{"formula": "Sc6Zn5Si", "sg": "Cmmm, #65", "case": "neutral Sc-on-Zn antisite defect (site 2 of 3), 36-atom cell, from the pure elements", "xc": "vdW-DF-cx", "remark": "doubtful: it includes the strain energy of another functional's geometry", "ΔEf [eV]": 1.28}
{"formula": "Zn6S4SeTe", "sg": "Cm, #8", "case": "neutral Te-on-Zn antisite defect (site 4 of 6), 36-atom cell, from the pure elements", "xc": "r2SCAN", "ΔEf [eV]": 4.34}